DFT results

Calculations on SnPdSe2 (space group C2/m, #12) with r2SCAN+rVV10 yield a magnetic moment of 0.00 μB/atom.

With DFT-HSE06, we obtain for GaFe8Li16B7O32 (space group C2, #5) a magnetic moment of 0.00 μB/atom.

With DFT-r2SCAN, we obtain for the Y5Si6(101) surface (space group Cmmm, #65) a surface energy γ of 1.13 J m⁻².

With rev-vdW-DF2, we obtain for Sc2Se2S (space group R-3m, #166) a ΔHf of -1.79 eV per atom.

Calculations on the Sc2C(01-13) surface (space group P-3m1, #164) with DFT-r2SCAN yield a work function of 3.13 eV.

Calculations on Cu2AlSe2S (space group P-3m1) (no spin) with DFT-HSE06 yield a ρ of 4.66 g/cm³.

With DFT-r2SCAN, we obtain for an aluminum interstitial defect in Zr4GaN3 (space group P63/mmc, #194) a change in total magnetization of the cell upon insertion of one Al atom of 0.00 Bohr magnetons.

Calculations on La4SnTe3 (space group I4/mmm) with r2SCAN+rVV10 yield a modulus of elasticity in shear of 31 GPa and a Young's modulus (Y) of 78 GPa.

Calculations on orthorhombic InS with r2SCAN+rVV10 yield a ΔHf of -0.71 eV per atom. In experiments on it, the formation enthalpy is -138.1 kJ/mol (298.15 K).

Calculations on the CuNaTe2(001) surface (space group P21/c, #14) with DFT-r2SCAN yield an IP of 3.88 eV.

With r2SCAN+rVV10, we obtain for In2TeSe4 (space group C2/m, #12) a compression modulus of 22 GPa.

With r2SCAN+rVV10, we obtain for an iodine interstitial defect in CdHg2Te2S (space group Cmc21, #36) (remark: may include the filling of a band, with the framework broken) an interstitial iodine binding energy of -1.50 eV.

Calculations on TaHfSe (space group P4/nmm, #129) with optB86b-vdW yield an average volume per atom of 19.8 Å3/atom.

Calculations on a hydrogen interstitial defect in polar orthorhombic ZrO2 with r2SCAN, against HSE06's band edges yield a position of the defect's donor level below E_CBM of 1.62 eV, a deepest defect level measured from the nearest band edge of 1.62 eV, an acceptor ionisation energy (EA − EV) of 3.87 eV and a formation energy of H_i⁺ at the VBM relative to H2 gas of -1.88 eV.

With DFT-r2SCAN, we obtain for Ti2CAs (space group P63/mmc) a modulus of elasticity in shear of 78 GPa and a Young's modulus (Y) of 204 GPa.

Calculations on the (21-30) surface of Er3CuAl3Ge2 (space group P-62m) with DFT-PBEsol yield a surface energy γ of 1.40 J m⁻².

With r2SCAN+rVV10, we obtain for Hf3O (space group R-3c, #167) an average volume per atom of 17.0 Å3/atom.

Calculations on TiBaN2 (space group P4/nmm, #129) with the study of doping limits (r2SCAN, against HSE06's band edges) yield a p-type doping limit above the VBM of 0.40 eV and an n-type doping limit below the CBM of -1.03 eV.

With DFT-HSE06, we obtain for Ni8CoRh15O32 (space group P-1) a ΔHf of -1.08 eV per atom.

With DFT-r2SCAN, we obtain for WSiO5 (space group Pnma, #62) an average volume per atom of 14.3 Å3/atom.

With DFT-r2SCAN, we obtain for WHfO4 (space group P-1, #2) a magnetic moment of 0.00 μB/atom.

Calculations on the Cu9SrSi2(321) surface (space group I41/amd, #141) with DFT-r2SCAN yield a surface energy γ of 1.38 J m⁻².

Calculations on the Sn2AgSb3(100) surface (space group Cc, #9) with r2SCAN+rVV10 yield a surface energy γ of 0.57 J m⁻².

Calculations on NaGd2CuS4 (space group Cmcm) with DFT-r2SCAN yield a modulus of elasticity in shear of 31 GPa and a Young's modulus (Y) of 78 GPa.